First-principles data

With r2SCAN shifted to the HSE06 gap, we obtain for tetragonal Ag₃F₁₂KRb₄ [#139] a refractive index at long wavelengths of 2.28, an electronic permittivity of 5.20, a refractive index at 589 nm of 1.23, a birefringence at long wavelengths of 0.063, a birefringence at 589 nm of 0.192 and an onset of direct absorption at 1 per μm of 1.32 eV.